Simulation summary

We ran rev-vdW-DF2 with HSE06 band edges on the As interstitial (Asᵢ) in γ-InSe (with the pure elements as reservoirs) (remark: a lower state may be missing; not checked against measurements) and found that its E_form (EF at midgap) is 1.94 eV and its stable charge state q at midgap EF is 0.00 e.
We ran r2SCAN meta-GGA on the Sb–Cl complex (Sb(Si)–Clᵢ) in diamond cubic Si (net spin 0 μB at charge +2 and 1 μB at charge +1) (remark: one charge is never the lowest (negative U); the pair isn't bound at some charges; such barriers missed their lab check, and real ones can be far lower) and found that its Eb,p (classical, CC diagram, q = +1 before capture) is 0.03 eV.
When a Ga atom (neighbours O at 1.83, 1.84 and 1.84 Å; H at 1.57 Å; nearest metal Ga at 3.07 Å; 1.57 Å from the defect) at an O vacancy holding two H (charge +2; as one H on metal and a hydroxyl; the missing O was bonded to 2 Ga and 1 Zn; nearest metals Ga at 1.7 Å, Zn at 1.9 Å, Ga at 2.5 Å, Ga at 3.1 Å and In at 3.5 Å) in amorphous 1:3:2 indium-gallium-zinc oxide is calculated with r2SCAN meta-GGA (remark: not checked against measurements; a learned potential made the glass; without the cell's charged background, about 0.2 eV higher per unit of positive charge; with the core hole its sign may differ), the initial-state Ga 1s core-level binding energy shift relative to the Ga average in the defect-free film is -0.01 eV and the Ga 1s BE shift (initial state only, same atom, defective minus pristine) is 0.20 eV.
When the C–vacancy complex (C(Si)–V(Si)) in zinc-blende Si₀.₅Ge₀.₅ (space group No. 216) (an ordered alloy, charge -1, spin 1/2, about Cs symmetry, nucleus: Si with 4 Ge at 2.39 to 2.50 Å, 4.29 Å from the atom with the most spin, mean of 2 alike) is calculated with DD-PBE0 on HSE06 geometries (remark: the ground state is unsure; may be spin-contaminated; rough, as it's sensitive to the k-mesh; the isotropic part lacks core polarization), the isotropic HFCC of ²⁹Si is 0.22 MHz and the b(²⁹Si) (A∥ = a + 2b) is 0.61 MHz.